We ran HISS on a (100)-oriented GdPd₂Si surface (Pnma, orthorhombic) (11.0 Å slab) and found that its calculated energy band gap is 0.00 eV. When a (010)-oriented Lu₂S₂Te surface (Immm, orthorhombic) (5.2 Å slab) is calculated with SG4, the CBM depth below vacuum is 3.17 eV. We ran HSEsol on a neutral Zn vacancy (site 2 of 3) in Ba₂Pt₃PdZn₄ (P4̄m2, tetragonal) (supercell of 30 atoms) and found that its N(E) within ~0.4 eV of EF is 0.248 states/eV per atom. When a (001)-oriented Al₂Ge₂O₇ surface (C2/c, monoclinic) (4.6 Å slab) is calculated with r2SCAN meta-GGA, the ionisation energy is 6.85 eV. When Ti₄GeN₃ (P6₃/mmc, hexagonal) is calculated with optB86b-vdW, the N(E) within ~0.4 eV of EF is 0.472 states/eV per atom. We ran OFR2 on a neutral Li interstitial in Rb2TcF6 (P-3m1) (27-atom cell) (remark: doubtful: the average over energy may be far from the value at the Fermi level itself, and can even change the other way) and found that its N(E) within ~0.4 eV of EF is 0.895 states/eV per atom. We ran DFT (PBEsol) on a (001)-oriented RuAl₁₂ surface (Im3̄, cubic) (11.2 Å slab) and found that its workfunction is 4.08 eV. When Pt8ZrSn7 (P-6m2) (far pair) is calculated with HSE03, the N(E) within ~0.4 eV of EF is 0.370 states/eV per atom.